Simulation summary

formula & symmetry & system & method & remark & result \\
\hline
the reaction Ir(C2H5)F5* → Ir(C2H4)F5* + H* on Ir(111) & - & - & RPBE//rev-vdW-DF2 & further bonds break past the saddle & activation barrier relative to the adsorbed reactant 1.28 eV \\
amorphous HfO₂ surface bearing 6.7 OH groups per nm² & - & reaction O-[C8H11O2Si]* + Hf(NMe2)4 → O-Hf(NMe2)3* + [C8H11O2Si]NMe2* (Hf(NMe2)4 = tetrakis(dimethylamido)hafnium) at a full inhibitor layer of trimethoxy(phenyl)silane (bound by SiPh(OMe)3 + H* → SiC8H11O2* + CH4O; 2.5 per nm²), cell footprint 1.19 nm², gas pressure set to 10 Pa & transition-state theory on r2SCAN+rVV10 & not checked against measurements; from a constrained structure, not a true saddle; one patch of a glass that a learned potential made; with estimated vibrations & log10 of the frequency factor for reaction of the adsorbed molecule in s⁻¹ at 250 °C 7.5; log10 of the forward rate constant from the adsorbed state (s⁻¹) at 250 °C -35.2 \\
H adsorbed on clean Mo(110), coverage 21.5 nm⁻² & - & removal of one surface atom as Mo(g), surface unit cell of 0.84 nm² & rev-vdW-DF2//r2SCAN+rVV10 & not checked against measurements; an upper bound & minimum removal energy over the sites sampled, any ligands coming from the surface 6.96 eV \\
H solute at the (10-12)[1-210] STGB in hcp Ru & - & interstitial solute, areal density 1.46 nm⁻² & DFT-r2SCAN & - & shortest H–Ru interatomic distance 1.91 Å; Bader charge of the H solute -0.23 e; Δδ_n (normal expansion, relative to clean GB) 0.02 Å \\
shorted thin-film capacitor of wurtzite-structured Al₀.₆₇Sc₀.₃₃N(0001) with Al-terminated CoAl(001) as top and bottom electrodes & - & 8 cation planes thick, ordered alloy with zigzag chains of the rarer cation, CsCl-type CoAl strained to fit the film, abrupt single-domain model, planes counted from the interface that the polarization points away from & r2SCAN+rVV10 & not checked against measurements & out-of-plane polar displacement of cations relative to anions in cation layer 7 0.52 Å; out-of-plane polar displacement of cations relative to anions in cation layer 8 0.57 Å \\
amorphous ternary oxide containing indium and gallium in a mole ratio of 1 to 1 & - & O atom (bonded to 1 In and 2 Ga at 1.90 to 2.24 Å), quenched sample no. 1, free of defects & DFT-r2SCAN & such values missed their lab check; a learned potential made the glass & ¹⁷O quadrupolar coupling constant C_Q 5.86 MHz; asymmetry parameter η of the electric field gradient tensor 0.20 \\
NiAl & Pm-3m & Pd on Al's site at the antiphase boundary on (110), with a shift of 1/2[1-11], after sliding sideways from the ideal structure & DFT-r2SCAN & not checked against measurements; the reference site may not be converged & E_seg at the site nearest the fault plane, negative for binding -0.290 eV \\
gaseous SiMe3(dmp) & - & name: (3-dimethylaminopropyl)trimethylsilane & binary-encounter-Bethe (BEB) theory on Hartree-Fock orbitals with an ωB97M-V threshold & not checked against measurements & total electron-impact ionization cross section at 10 eV 0.321 Å²; total electron-impact ionization cross section at 12 eV 0.890 Å²; total electron-impact ionization cross section at 15 eV 2.94 Å²; total electron-impact ionization cross section at 20 eV 9.06 Å²; total electron-impact ionization cross section at 30 eV 18.2 Å²; total electron-impact ionization cross section at 50 eV 25.8 Å² \\